| compound | system | method | remark | solution energy (against a free In atom) [eV] |
|---|---|---|---|---|
| a-SiO₂ (1 OH : 6 Si) with a single In interstitial | charge +1, Fermi level at the gap centre, ⟨lowest-energy site⟩ averaged over the simulation cells | DD-PBE0 on r²SCAN geometries | not checked against measurements; the glass is a bond-switching model | -2.71 |